Simulation summary

ZnGa2SnAs4 (I-42m)
functional: r²SCAN+rVV10
incompressibility: 70 GPa

Na5AuO3 (#72)
functional: r2SCAN
incompressibility: 54 GPa

Ge3Se5F2 (#2)
functional: r²SCAN+rVV10
incompressibility: 17 GPa

TiAs2O7 (P21/c)
functional: r2SCAN
incompressibility: 36 GPa

AgFeO3 (#62)
functional: r²SCAN+U
incompressibility: 149 GPa

Sr6Fe4O13 (#65)
functional: r²SCAN+U
incompressibility: 129 GPa

Th5Ag2Sb (#140)
functional: r²SCAN+rVV10
incompressibility: 79 GPa

Al3PS3 (#31)
functional: r²SCAN+rVV10
incompressibility: 48 GPa

ScNi4Sn (#216)
functional: r2SCAN
incompressibility: 167 GPa

Ti2TaOs2Ag2 (#139)
functional: r2SCAN
incompressibility: 147 GPa

K2MgCl4 (#227)
functional: r²SCAN+rVV10
incompressibility: 24 GPa

HfPd2Zn (#225)
functional: r2SCAN
incompressibility: 165 GPa